DFT results

ZrNiAl (space group P-62m), -3% biaxial strain in the (0001) plane
functional: DFT-PBEsol
N(E) within ~0.2 eV of EF: 0.683 states/eV per atom
direction-averaged in-plane stress σip (positive for tension): -1.094 GPa